DFT results

(0001) D019 Ni3In surface, d_slab = 8.3 Å | HSE12s (remark: doubtful) | net magnetic moment 0.70 μB/atom
(100) Fe5Pd7 surface in C2/m, d_slab = 6.6 Å | r2SCAN+rVV10 | net magnetic moment 1.55 μB/atom
(10-10) FeCo3 surface in P-3m1, d_slab = 6.4 Å | HSE06 | net magnetic moment 2.18 μB/atom
FeCo6Ga3 in P21/m, (010) surface, 4.0 Å film | HSE06 | net magnetic moment 1.48 μB/atom
CsRbIrClBr5 in Imm2 | SCAN+rVV10 | net magnetic moment 0.11 μB/atom
(11-20) UAuSn surface in P63/mmc, d_slab = 7.5 Å | r2SCAN | net magnetic moment 1.06 μB/atom
Mn2Rh3Ge in P-3m1 | PBEsol | net magnetic moment 1.49 μB/atom
Ag2MnCr2S6 in C2/m, (110) surface, 10.1 Å film | WC | net magnetic moment 0.82 μB/atom
GdPtSi, (110) film, about 7 Å thick, with Au for the outermost Pt | HSE06 | net magnetic moment 2.46 μB/atom
Mg2NdSi2 in P4/mmm | HSE06 | net magnetic moment 0.60 μB/atom
(100) CeCuOTe surface in P4/nmm, d_slab = 8.1 Å | PBEsol | net magnetic moment 0.25 μB/atom
TbPo in Fm-3m | LDA+U | net magnetic moment 2.86 μB/atom